DFT results

BaLaI<sub>5</sub> (C2/c, #15)
functional: HSE06 hybrid DFT
mean distance from the I site to its first shell of neighbours: 3.757 Å

MoO<sub>2</sub>I<sub>2</sub> (C2/c, #15)
functional: r2SCAN+rVV10
mean distance from the I site to its first shell of neighbours: 2.706 Å